With DFT (r2SCAN), we obtain for the phosphorus–phosphorus complex (P_Si–P_Si) in alpha-quartz SiO2 (net spin moment: 0 μB for charge +2, 1 μB for charge +1) (remark: one charge is never the lowest (negative U); the pair isn't bound at some charges; such values missed their lab check) a Franck–Condon shift dFC in charge state +2, from the geometry of charge state +1 of 3.60 eV.
With harmonic transition-state theory on rev-vdW-DF2, we obtain for the reaction SiH3CH3* → CH3* + SiH3* on Si-terminated C54-TiSi2(111) precovered with 4.4 CH3CH(CH3)O per nm² (1.36 nm² cell) (remark: this method missed its lab check on clean surfaces' barriers; the surface itself rearranges; the layer rearranges into a lower form than its reference; an adsorbed state may be short-lived; the layer has a lower arrangement that the search missed; counts from the reactant's rearranged layer; the top may be too high, as its layer is in a higher form than the reactant's; the search may have missed a lower arrangement of the layer) a log10(k1/s⁻¹), forward step, T = 200 °C of -10.8, a log10(k1/s⁻¹), forward step, T = 300 °C of -7.4 and a log10(k1/s⁻¹), forward step, T = 400 °C of -4.9.
Calculations on the recoil ejection of SiH from the surface of 4H-SiC(0001), with one H on each top Si atom (kick 25° from the outward normal at a random open azimuth to the group SiH as a whole, which has 3 Si-C bonds to the surface and whose Si lies 1.49 Å below the highest atom, 0.98 nm² cell at 0 K, one trajectory after a recoil of 14.91 eV) with r2SCAN molecular dynamics yield a potential energy change at 6.51 fs of 2.55 eV, a potential energy change at 12.6 fs of 6.01 eV, a potential energy change at 21.88 fs of 9.48 eV, a potential energy change at 32.69 fs of 9.82 eV, a potential energy change at 47.35 fs of 10.34 eV and a potential energy change at 64.85 fs of 11.09 eV.
With PBEsol ΔSCF on r2SCAN geometries, we obtain for In on As's site in CuAu-I ordered InGaAs2 [P-4m2] (In and Ga in alternate (001) planes (the real alloy is mostly random), charge +2, atom: As with 2 Ga at 2.50 to 2.51 Å and 2 In at 2.62 to 2.69 Å, 4.1 Å from the defect) (remark: such values missed their lab check; the ground state's spin is unsure; one k-point can split like atoms by about 0.3 eV) an As 3d core-electron binding energy shift (ΔCEBE) relative to the pristine lattice of 0.47 eV.
With optB88-vdW//rev-vdW-DF2, we obtain for the reaction CHNH* → HCN* + H* on Al-terminated Ni2Al3(10-11) (remark: the same calculation in rev-vdW-DF2 missed its lab check) a barrier height from the adsorbed reactant to the transition state of 1.85 eV.
With rev-vdW-DF2, we obtain for MoO2F2(a) → MoOF2(a) + O(a) on the Mo(110) surface with a preadsorbed fluorine density of 10.7 atoms/nm² (lateral cell area: 1.12 nm²) (remark: this method missed its lab check on clean surfaces' barriers; the layer has a lower arrangement that the search missed; the layer rearranges into a higher form than its reference, and a lower one may exist; the clean surface was searched harder than the layer; only an estimate, as no saddle converged) a ΔΔE_TS (covered − clean, each vs. gas phase) of 1.01 eV.
With HSE06-D3(BJ)//r2SCAN+rVV10, we obtain for the etch step (*Ge)GeHCl2 → *GeH + GeCl2(g) (GeCl2 leaving) on Ge(111) with a monolayer of H (one on each outermost Ge atom) (1.25 nm² slab model) (remark: r2SCAN+rVV10 missed its lab check on barriers) an E_act of 1.73 eV.
Calculations on the band of the antisymmetric Mo-F stretch of F bonded to Mo and Rh (the lower in wavenumber of 2 such; one mode per cell) at the reacting site after the step MoF6 → MoF5* + F* on bare Rh(111) (1.0 nm² cell) with r2SCAN+rVV10 (remark: such values missed their lab check in r2SCAN+rVV10; the product may have lower forms) yield a harmonic frequency of 394 cm-1.
Calculations on the arsenic–phosphorus complex (As_N–P_N) in alpha-GaN (lowest-energy configuration for each charge state) with DD-r2SCAN (remark: not checked against measurements) yield a lowest principal value of the force dipole tensor at defect charge q = +2, Fermi level at the top of the valence band (positive when it dilates the crystal) of 21.6 eV, a middle eigenvalue of the elastic dipole tensor, charge state +2, EF at the valence band maximum (positive for lattice expansion) of 44.4 eV and a P1 in the +2 charge state for EF = Ev (elastic dipole principal values ordered P1 ≥ P2 ≥ P3, positive for dilatation of the crystal) of 48.1 eV.
Calculations on the gas-phase protolysis PtH2(MeCp)(CH3) + H2 → PtH3(MeCp) + CH4 with ωB97X-D3(BJ) yield a 298 K reaction entropy at 1 bar of 22.4 J/(mol K) and a zero-point energy difference (products minus reactants) of 14.6 kJ/mol.
With optB88-vdW//rev-vdW-DF2, we obtain for (CH3)3CNH2 on Al-precovered (17.2 nm⁻²), Al-terminated Al3Ta(110) (lateral cell area: 1.4 nm²) (remark: the same calculation in rev-vdW-DF2 missed its lab check on clean surfaces) an adsorption energy E_ads (negative = bound) of -1.07 eV and a coverage-induced change in adsorption energy from the clean surface (positive if weaker) of 0.16 eV.
With DFT-PBEsol, we obtain for a single In adatom on Ir(111) (remark: the same calculation in r2SCAN+rVV10 missed its lab check on metal adatoms) an adatom binding energy relative to the free atom (negative = bound) of -3.594 eV.
Calculations on an interstitial zinc atom in cubic ordered AlSb0.75As0.25 [P-43m, no. 215] (atomically ordered alloy, each species in equilibrium with its pure elemental phase) with r2SCAN+rVV10 with HSE06 band edges (remark: a lower state may be missing; not checked against measurements) yield a defect formation energy E^f for a mid-gap Fermi level of 1.49 eV and a defect charge state q (EF at midgap) of 1 e.
Calculations on an ordered monolayer of the carboxylic acid C9H18O2 (R-COOH → RCOO* + H*, R = octyl, H* on a surface anion) on bare tetragonal SrTiO3(001), SrO-ended (1-molecule cell, 3.3 molecules/nm²) with rev-vdW-DF2 (remark: this kind of calculation missed its lab check; such changes were mostly too negative) yield a change in work function after coating, taken as the vacuum-level step with band bending neglected of 1.48 eV.
Calculations on one P atom captured by the Si monovacancy in orthorhombic RhSi [Pnma, no. 62] (P adjacent to 6 Rh and 2 Si) with DFT (r2SCAN) yield a nearest P–Rh separation of 2.36 angstrom, a nearest P–Si separation of 2.69 angstrom and a distance from P to the nearest ideal Si lattice site (vacant) of 0.02 angstrom.
Calculations on La on Zr's site in monoclinic ZrO2 [P21/c] (net spin 2 μB at charge +1 and 1 μB at charge 0) with DFT (r2SCAN) (remark: the same atoms are lower as another defect; one charge would lose its carrier to a band; the host also self-traps holes; from an extrapolated curve; such barriers missed their lab check, and real ones can be far lower) yield a hole capture barrier Eb (classical, CCD, initial charge state q = 0) of 0.24 eV and a hole capture barrier from Marcus theory (initial charge state 0) of 0.27 eV.
With PBEsol ΔSCF on r2SCAN+rVV10 geometries, we obtain for a C atom (in C6H14O2Ti; bonded to 3 H and C; 2.4 Å above the adsorbate-free surface's top heavy atom; one of 2 alike) of the adsorbed product of the step O-H* + O-Ti(OiPr)3* → (O)2Ti(OiPr)2* + iPrOH (earlier: Ti(OiPr)4 binds at O-H and loses OiPr as iPrOH) on hydroxylated monoclinic HfO2(-111) surface (2.3 terminal OH/nm², 2.3 bridging OH/nm²) (adsorbed at an areal density of 0.76/nm²) (remark: its lab check passed, but had no case like this; the product may have lower forms) a binding energy Eb of the carbon 1s level with respect to the vacuum level of the surface without adsorbates (calibrated to one measured line) of 289.40 eV.
With DFT (r2SCAN), we obtain for a Zn atom (bonded to 4 O; 3.85 Å from the defect) at an O vacancy holding one H (charge +1; as H on metal; the missing O was bonded to 1 In and 3 Zn; nearest metals Zn at 1.7 Å, In at 1.9 Å, Zn at 2.2 Å, Zn at 2.7 Å and In at 3.3 Å) in a-In-Zn-O (cation ratio In:Zn = 1:2) (remark: not checked against measurements; a learned potential made the glass; without the cell's charged background, about 0.2 eV higher per unit of positive charge; with the core hole its sign may differ) an initial-state Zn 1s core-level binding energy shift relative to the Zn average in the defect-free film of -0.20 eV and a Zn 1s binding energy shift in the initial-state approximation, relative to the same atom without the defect of 0.08 eV.
With HISS, we obtain for a sodium substitutional on indium in bixbyite In2O3 (In site surrounded by 6 O atoms averaging 2.19 Å away, m_tot(q = +1) = 1 μB, m_tot(q = 0) = 0 μB) (remark: the same atoms are lower as another defect; the carrier changes its orbital on the way; such barriers missed their lab check, and real ones can be far lower) a height of the crossing point above the initial-state minimum in the configuration coordinate diagram, electron capture at q = +1 of 0.26 eV and a Marcus activation energy for electron capture by the defect in charge state +1 of 0.51 eV.
Calculations on an O atom (neighbours Ga at 1.80 Å (which has 4 O), In at 2.08 Å (5 O), In at 2.12 Å (6 O); 4.0 Å from the defect) at an O vacancy holding two H (charge 0; as two H on metals; the missing O was bonded to 1 In and 2 Ga; nearest metals In at 1.9 Å, Ga at 2.0 Å, Ga at 2.5 Å, Ga at 3.2 Å and Ga at 3.6 Å) in amorphous 2:3:1 indium-gallium-zinc oxide with DFT (r2SCAN) (remark: such values missed their lab check; a learned potential made the glass; includes a lasting rearrangement of the glass) yield an electric quadrupole coupling constant C_Q of the O-17 nucleus of 4.57 MHz and an asymmetry parameter η of the electric field gradient tensor of 0.24.
Calculations on the hafnium–strontium complex (Hf_La–Sr_La) in hexagonal La2O3 [P-3m1, no. 164] (lowest-energy configuration for each charge state) with DD-r2SCAN (remark: not checked against measurements) yield a trap level Et − Ev (0/−) of 5.31 eV, a pressure coefficient of the (0/-1) transition level relative to the valence band maximum of 18 meV/GPa and a d(EC − ET)/dp, 0/-1 level of -15 meV/GPa.
Calculations on the gas-phase dissociative ionization e⁻ + CrCpF → CrCp⁺ + F + 2 e⁻ with PBE0-D3(BJ)//ωB97X-D3(BJ) (remark: not checked against measurements) yield a thermochemical onset at 0 K of 11.82 eV.
With RPBE ΔSCF on r2SCAN+rVV10 geometries, we obtain for a surface Si atom (bonded to 3 Co, and to O of the adsorbate; 0.3 Å above the adsorbate-free surface's top heavy atom) beside intact adsorbed RuO4 on clean CoSi2(111) surface with Si–Co–Si trilayer termination (adsorbed at an areal density of 0.91/nm²) (remark: its lab check passed, but had no case like this; partly dissociated, with a bond stretched by over 18%; may be in another magnetic state; at best metastable, as a reacted form is lower; a bond of the surface opens) a Si 2p3/2 core-level binding energy (CLBE, Fermi-level reference, aligned to one measured peak) of 99.34 eV and a Si 2p3/2 chemical shift referenced to the substrate's own Si 2p3/2 line of -0.16 eV.
Calculations on the carbon–magnesium complex (C_O–Mg_Al) in sapphire (Al2O3) (charge 0, spin 1/2, about C1 symmetry, nucleus: Al with 5 O at 1.87 to 1.98 Å and 1 C at 1.94 Å, 1.94 Å from the atom with the most spin) with hybrid DFT (HSE06) yield a ²⁷Al nuclear quadrupole coupling constant (NQCC) of -12.3 MHz, a ηQ of 0.24, an integrated spin magnetization in the atom's Voronoi volume of 0.000 electrons, a local s-channel spin population (PAW-sphere projection) of -0.004 electrons, a spin-up minus spin-down p occupation in the atom's PAW sphere of -0.005 electrons and a d-projected spin magnetization within the atom's PAW sphere of 0.002 electrons.